{"formula": "bare Au(111) substrate", "case": "ordered monolayer of the phosphonic acid C11H25O3P (R-PO(OH)2 → RPO3H* + ½ H2, R = undecyl), areal density 3.92 nm⁻², 2-molecule supercell", "xc": "rev-vdW-DF2", "remark": "this kind of calculation missed its lab check; without the herringbone reconstruction", "monolayer thickness d between the uppermost atoms of the uncoated substrate and of the molecules, neglecting H [Å]": 13.5}
{"formula": "shorted capacitor of wurtzite Al0.67Sc0.33N (0001) on Pt(111) and under W-ended WN(0001)", "case": "8 cation planes thick, ordered alloy with zigzag chains of the rarer cation, fcc Pt and NiAs-type WN strained to fit the film, abrupt single-domain model, polarized away from the top interface", "xc": "r²SCAN+rVV10", "remark": "not checked against measurements", "through-thickness electric field in the film (positive along P, negative against it) [MV/cm]": 8.5}
{"formula": "hexagonal NbN", "sg": "P6̄m2", "case": "Re in solid solution, chemical-potential range limited by precipitation of the pure elements or by vacancies forming spontaneously, without other compounds as competing phases", "xc": "PBEsol on r²SCAN geometries", "remark": "not checked against measurements", "activation energy for interstitial diffusion at equilibrium under Nb-rich conditions, referenced to the most stable site [eV]": 11.26, "activation energy for interstitial diffusion at equilibrium under N-rich conditions, referenced to the most stable site [eV]": 13.92}
{"formula": "cubic TiN", "sg": "Fm3̄m", "case": "Cd diffusing by the vacancy mechanism, on the Ti sublattice, in a pair with one Ti vacancy", "xc": "r2SCAN", "Bader charge of Cd in the lowest-energy configuration [e]": 1.11, "Cd magnetic moment in the lowest-energy configuration [μB]": 0, "ΔV_rel (ground state) [Å^3]": 3.9, "minimum Cd-N distance in the ground state [Å]": 2.24}
{"formula": "SnS-type PbGeSSe monolayer with Ge and S on top and Pb and Se on the bottom", "case": "PE phase, fully optimized cell", "xc": "LDA", "remark": "not checked against measurements", "E_tot w.r.t. the polar form [meV per 4-atom cell]": 165.33}
{"formula": "β-Si₃N₄(0001), surface coverage 6.0 NH₂ nm⁻² and 6.0 NH nm⁻²", "case": "reaction N-SiH2(NEt2)* + NH2 → N-SiH(NH2)(NEt2)* + H (ligand's substitution by a radical; following N-H* + SiH2(NEt2)2 → N-SiH2(NEt2)* + HNEt2; the grafted Si is bonded to one NH of the surface), 1.50 nm² simulation cell", "xc": "transition-state theory on HSE06-D3(BJ)//r²SCAN+rVV10 with a CCSD(T) cluster correction", "remark": "not checked against measurements; a barrierless path may exist; a higher saddle may lie on the way; a lower path may exist", "base-10 logarithm of the per-site rate (s⁻¹, per free site) of barrier crossing from the gas at 1 Torr and 100 °C": -1.5, "base-10 logarithm of the per-site rate (s⁻¹, per free site) of barrier crossing from the gas at 1 Torr and 200 °C": -0.6, "base-10 logarithm of the per-site rate (s⁻¹, per free site) of barrier crossing from the gas at 1 Torr and 300 °C": -0.1, "base-10 logarithm of the per-site rate (s⁻¹, per free site) of barrier crossing from the gas at 1 Torr and 400 °C": 0.3}
{"formula": "amorphous In-Ga-Zn-O (In:Ga:Zn = 3:2:1)", "case": "Ga atom (bonded to 5 O; 3.98 Å from the defect) at an O vacancy (charge 0; the missing O was bonded to 1 In and 2 Ga; nearest metals Ga at 1.5 Å, Ga at 1.7 Å, In at 2.7 Å, Ga at 3.3 Å and Zn at 3.6 Å)", "xc": "r2SCAN", "remark": "such values missed their lab check; a learned potential made the glass", "C_Q (e²qQ/h) of ⁷¹Ga [MHz]": 18.8, "asymmetry parameter η of the electric field gradient tensor": 0.58}
{"formula": "amorphous Al2O3 on amorphous In3GaZn2O8", "case": "Al atom (bonded to 5 O at 1.73 to 2.01 Å; 3.6 Å from the defect's centre; 2.1 Å into the amorphous Al2O3 from the interface) at an O vacancy with added S (charge +6; 1.1 Å into the amorphous In3GaZn2O8 from the interface) in a stack", "xc": "HSE06", "remark": "one small model of the interface; includes a wider rearrangement of the stack; an unsure alignment; atoms move off their sites; the passivant doesn't stay bonded at the defect", "ground-state IAO charge of Al [e]": 1.35}
{"formula": "substitutional N on an O site with added H near the amorphous Al₂O₃/amorphous InGaZnO₄ interface", "case": "6.6 Å into the a-InGaZnO₄ from interface 2", "xc": "HISS", "remark": "one site in one model; includes a wider rearrangement of the stack; its depth differs with its charge; not checked against measurements", "binding energy of H relative to a free H atom (positive if bound), charge state +1 before and after binding [eV]": 4.26}
{"formula": "chlorine interstitial (Cl_i) in a-In-Ga-Zn-O with In:Ga:Zn = 5:1:3", "case": "Fermi energy at E_C, chemical potential set by ½Cl₂", "xc": "HSE06 (relaxed in HSE06)", "remark": "a learned potential made the glass; not checked against measurements", "standard deviation of the defect formation energy across sites (q = -1) [eV]": 0.60}
{"formula": "amorphous In-Ga-Zn-O (In:Ga:Zn = 2:1:3)", "case": "O atom (bonded to 1 In and 3 Zn at 1.92 to 2.13 Å), defect-free quenched configuration #3", "xc": "HSE06 on r²SCAN geometries", "remark": "such values missed their lab check; a learned potential made the glass", "C_Q (e²qQ/h) of ¹⁷O [MHz]": -1.79}
{"formula": "cubic ScAl", "sg": "Pm3̄m", "case": "Au diffusing by the vacancy mechanism, substitutional on the Sc site, paired with a Sc vacancy, chemical potentials limited by the elemental phases or spontaneous vacancy formation, competing compounds neglected", "xc": "PBEsol on r²SCAN geometries", "remark": "the same calculation in r2SCAN missed its lab check; the whole cell distorts, so it may depend on the cell's size; an upper bound; diffusion in real samples may be far faster", "Sc-rich activation energy for diffusion via equilibrium vacancies [eV]": 2.44, "Al-rich activation energy for diffusion via equilibrium vacancies [eV]": 1.50}
{"formula": "low-cristobalite SiO₂(101) carrying 4.9 single silanol (≡Si–OH) sites per nm²", "case": "etch step (*NH)Si(CH3)3 + HF(g) → *NH2 + SiF(CH3)3(g) (HF breaking the last Si-N back bond), lateral cell size: 1.63 nm²", "xc": "r²SCAN+rVV10", "remark": "the saddle covers only a later part of the step", "change in surface-normal dipole per cell at the TS vs. the pre-reaction surface (outward positive) [e Å]": -0.15}
{"formula": "Zn diffusion along the Σ13 (320)[001] symmetric tilt grain boundary in fcc Cu", "xc": "RPBE", "remark": "the same calculation in r2SCAN missed its lab check", "E_m(Zn_Cu–V_Cu) along [001] [eV]": 0.52, "E_m(Zn_Cu–V_Cu) along [23̄0] [eV]": 1.05, "diffusion barrier of the Zn interstitial or interstitialcy along [001] [eV]": 0.81}
{"formula": "galena (PbS)", "sg": "Fm-3m", "case": "Rh on Pb's site", "xc": "HSE06", "remark": "spin-orbit coupling matters here, and is left out; less sure for a partly filled d or f shell; a charge may not be stable; this method missed its lab check", "E(0/2-) - E_VBM [eV]": 0.74, "E_CBM - E(0/2-) [eV]": 0.06}
{"formula": "SiCl₄* on Si-terminated RhSi(011) (MnP prototype, b < a < c) at a preadsorbed Cl coverage of 7.6 nm⁻²", "case": "periodic surface cell of 1.58 square nanometres", "xc": "rev-vdW-DF2", "net atoms-in-molecules (AIM) charge of the adsorbate [e]": 0.01, "work-function difference between the surface with and without the adsorbate [eV]": -0.01, "ω_max of the adsorbate (harmonic) [cm⁻¹]": 591}
{"formula": "indium gallium oxide (amorphous, 1 In per 2 Ga)", "case": "In atom (with a share of the trapped electrons; neighbours O at 2.09, 2.12, 2.25 and 2.30 Å; nearest metal In at 2.82 Å; 2.74 Å from the defect) at interstitial H (charge -1; as a hydroxyl; nearest metals Ga at 2.5 Å, Ga at 2.6 Å, In at 2.7 Å, In at 3.2 Å and Ga at 3.2 Å)", "xc": "r²SCAN ΔSCF", "remark": "not checked against measurements; a learned potential made the glass; metals trap two of the electrons, and in HSE06 such forms are almost never as stable as charge +1; without the cell's charged background, about 0.2 eV higher per unit of positive charge", "core-electron binding energy shift ΔCEBE of In 3d from the In mean in the defect-free film [eV]": -0.57}
{"formula": "RuTi", "sg": "Pm-3m", "case": "Na migration by the vacancy mechanism, on Ti's site, paired with a vacancy of Ti", "xc": "r2SCAN", "Bader charge of Na in the lowest-energy configuration [e]": 0.72, "Na magnetic moment in the lowest-energy configuration [μB]": 0, "ΔV_rel (ground state) [Å^3]": -4.6, "minimum Na-Ru distance in the ground state [Å]": 2.72, "minimum Na-Ti distance in the ground state [Å]": 3.02}
{"formula": "cubic Pd", "sg": "Fm3̄m", "case": "Pᵢ, minimum-energy position, CN = 6 (P–Pd), via dissociation of PH₃ into dissolved P and free H₂", "xc": "r²SCAN+rVV10 on rescaled r²SCAN geometries", "remark": "not checked against measurements; run without spin, though r2SCAN would give the crystal moments", "solution energy without ZPE correction [eV]": -1.35, "dissolution energy with r2SCAN zero-point correction [eV]": -1.51}
{"formula": "indium gallium oxide (amorphous, 1 In per 5 Ga)", "case": "O atom (bonded to 1 In and 2 Ga; 3.79 Å from the defect) at interstitial H (charge -1; as H on metal; nearest metals Ga at 1.7 Å, In at 1.8 Å, Ga at 2.3 Å, In at 2.8 Å and Ga at 3.6 Å)", "xc": "r2SCAN", "remark": "such values missed their lab check; a learned potential made the glass; usually not the lowest form at this charge", "C_Q (e²qQ/h) of ¹⁷O [MHz]": 6.08, "asymmetry parameter η of the electric field gradient tensor": 0.25}
{"formula": "gas-phase oxidative addition Ru(Me-amd)2(CO) + Si2H6 → Ru(Me-amd)2(SiH3)2(CO)", "case": "Me-amd: N,N'-dimethylacetamidinate", "xc": "transition-state theory with Eckart tunneling on PBE0-D3(BJ)//ωB97X-D3(BJ)", "remark": "the same calculation in ωB97M-V missed its lab check on rates; overstated, as the saddle lies below the reactants; may be far slower at low pressure", "log10 of the high-pressure-limit rate constant (cm³ molecule⁻¹ s⁻¹) at 100 °C": -13.5, "log10 of the high-pressure-limit rate constant (cm³ molecule⁻¹ s⁻¹) at 200 °C": -13.8, "log10 of the high-pressure-limit rate constant (cm³ molecule⁻¹ s⁻¹) at 300 °C": -14.0, "log10 of the high-pressure-limit rate constant (cm³ molecule⁻¹ s⁻¹) at 400 °C": -14.2}
{"formula": "an O dangling bond (backed by one Si) with added F near the interface of SiO2 on the polar faces of 4H-SiC", "case": "3.3 Å into the amorphous SiO2 from interface 1, the Si face, (0001), of 4H-SiC against SiO2", "xc": "TASK", "remark": "one site in one model; a lower structure may be missing; the passivant doesn't stay bonded at the defect; the defect moves or rebonds away from this site; its depth differs with its charge; the same calculation in HSE06 missed its lab check", "position of the +1/-1 charge transition level relative to the valence-band maximum of 4H-SiC [eV]": 0.72, "position of the -1/-2 charge transition level relative to the valence-band maximum of 4H-SiC [eV]": 2.64}
{"formula": "a bilayer of α-In2Se3-type Al2Se3 (fourfold side down) on α-In2Se3-type Al2Se3 (fourfold side up) in AcBbA BcCaB stacking", "case": "sites lettered from the bottom, anions in capitals", "xc": "LDA", "remark": "not checked against measurements", "E_VBM − E_vac (top side) [eV]": -6.623, "energy of the conduction band bottom with the top-side vacuum level set to zero [eV]": -5.246}
{"formula": "anatase polymorph of TiO₂ with 1 Er and 1 Ta incorporated substitutionally at Ti sites for every 16 formula units", "case": "lowest in energy of the arrangements tried, cell shape and volume relaxed, space group P1, parent anatase cell axes with a ≤ b", "xc": "r²SCAN+rVV10", "remark": "not checked against measurements", "a-axis lattice constant [Å]": 3.804, "unit-cell dimension b [Å]": 3.805, "lattice constant c [Å]": 9.707, "V_cell/Z [Å^3]": 35.12, "largest deviation of α, β or γ from 90° [°]": 0.2}